Task: estimate the r2SCAN+rVV10 result for AlRhRuMo (#99) (remark: doubtful: it includes the strain energy of another functional's geometry).
Answer: energy of formation -0.5 eV per atom